compound & symmetry & case & functional & remark & result & experimental value \\
\hline
Mg3AlHf12C4N12 & Im-3m & - & r2SCAN meta-GGA & - & shear modulus 198 GPa; Young's modulus 471 GPa & - \\
Al3B4O12Sc & #155 & - & r2SCAN+rVV10 & - & bulk modulus 214 GPa & - \\
gamma-Si3N4 & Fd-3m & (311) surface & r2SCAN+rVV10 & may be polar & surface energy 3.46 J/m² & Si3N4 (phase not stated): mean surface energy 1.8 J/m² (clean powder) \\
Ca2Ni9Ga8 & R-3m & - & r2SCAN meta-GGA & - & phonon-limited resistivity at 300 K along the best direction 7.82 μΩ cm; ratio of the highest to the lowest resistivity by direction 5.50; phonon-limited resistivity at 77 K by Ziman's formula in r2SCAN 2.79 μΩ cm; rise of the phonon-limited resistivity with temperature at 300 K in r2SCAN 0.360 % per K; Drude lifetime of the electrons at 300 K in r2SCAN 17.2 fs; plasma energy in r2SCAN 4.07 eV & - \\